First-principles data

Crystal & Symmetry & System & Functional & Calculated min. direct gap [eV] \\
\hline
orthorhombic GaN$_4$Sc$_2$Y & Pmmm & lattice fixed to that of YSc$_2$InN$_4$ & mBJ & 1.526 \\